tetragonal Ta3Ba2CsO10 [#123] by r2SCAN => density 7.38 g/cm^3, energy relative to the most stable decomposition products -7 meV/atom, cohesion energy 6.74 eV/atom
CuVO3 [Pnma] by r²SCAN+rVV10 => density 5.22 g/cm^3, cohesion energy 5.47 eV/atom
B35 FeGe by PBE => density 7.42 g/cm^3, energy relative to the most stable decomposition products -2 meV/atom, cohesion energy 4.45 eV/atom, N(E_F) 0.75 per eV per atom
BaMgO2 [P3121] by r²SCAN+rVV10 => density 4.79 g/cm^3, energy relative to the most stable decomposition products 68 meV/atom, cohesion energy 5.30 eV/atom